DFT results

Bi2GeO5 (Cmc21, No. 36) by r²SCAN+rVV10 → shear elastic modulus 47 GPa, modulus of elasticity in tension 117 GPa
LaPd2Te2 (Pnma) by r2SCAN → shear elastic modulus 21 GPa, modulus of elasticity in tension 59 GPa
LaS2 (Pnma) by r2SCAN → shear elastic modulus 41 GPa, modulus of elasticity in tension 103 GPa
Cl8MgNa6 Suzuki phase by r2SCAN → shear elastic modulus 15 GPa, modulus of elasticity in tension 37 GPa